DFT results

gas-phase ligand exchange InCl3 + Si(CH3)3(N(CH3)2) → In(N(CH3)2)Cl2 + SiCl(CH3)3; transition-state theory with Eckart tunneling on r2SCAN-D4//ωB97X-D3(BJ) (remark: not checked against measurements; the pair may be trapped as a complex); log10 of the bimolecular rate constant in cm³/(molecule·s) at 100 °C (high-pressure limit) -20.5; log10 of the bimolecular rate constant in cm³/(molecule·s) at 200 °C (high-pressure limit) -19.7; log10 of the bimolecular rate constant in cm³/(molecule·s) at 300 °C (high-pressure limit) -19.1; log10 of the bimolecular rate constant in cm³/(molecule·s) at 400 °C (high-pressure limit) -18.6